Computed values

We ran DFT-r2SCAN on RbRh(SO4)2 [C2/m] and found that its mean Bader atomic volume of rubidium is 26.3 Å³, its mean Bader atomic volume of rhodium is 11.7 Å³, its mean Bader atomic volume of sulfur is 3.6 Å³ and its mean Bader atomic volume of oxygen is 14.8 Å³. When Ag3In(IO3)6 [P-1] is calculated with DFT-r2SCAN, the NN I–O separation is 1.80 Å, the NN In–O separation is 2.11 Å and the NN Ag–O separation is 2.32 Å.